Computed values

Task: estimate the r2SCAN on r2SCAN+rVV10 geometries result for a free-standing (111) film of 5 cation layers cut from polar orthorhombic (Pca21) Hf0.5Zr0.5O2 (polar axis c, Hf and Zr in alternate planes, at -1.5% biaxial strain, bare) (remark: not checked against measurements; includes the effect of the field from its faces' net charge).
Answer: surface excess energy per unit area, averaged over both sides and referenced to the equally strained crystal 1.353 J/m2 and total energy referenced to the zero-strain bulk monoclinic phase (space group P21/c) 451.8 meV per cation

Task: estimate the HSE06 on r2SCAN+rVV10 geometries result for a free-standing (011) film of 8 cation layers cut from polar orthorhombic (Pca21) HfO2 (polar axis c, with 2 × (OH⁻ added on the positive face and H⁺ added on the negative face) per 37 Å² cell) (remark: not checked against measurements; includes the effect of the field from its faces' net charge; it may have no barrier to the lower form; only metastable).
Answer: slab energy in excess of the bulk crystal and free H2O at 0 K, divided by the total area of both surfaces 1.128 J/m2 and relative energy ΔE taking the bulk m-phase (P21/c) and isolated H2O at 0 K as zero 399.3 meV per cation

Q: What does r2SCAN on r2SCAN+rVV10 geometries give for an unsupported (011) nanosheet comprising 8 cationic layers of orthorhombic Pca21-ZrO2 (polar axis ∥ c, double-sided H2O adsorption at 2 per 38 Å² per face) (remark: not checked against measurements; includes the effect of the field from its faces' net charge; it may have no barrier to the lower form; only metastable)?
A: The slab energy in excess of the bulk crystal and free H2O at 0 K, divided by the total area of both surfaces is 0.354 J/m2 and the relative energy ΔE taking the bulk m-phase (P21/c) and isolated H2O at 0 K as zero is 154.3 meV per cation.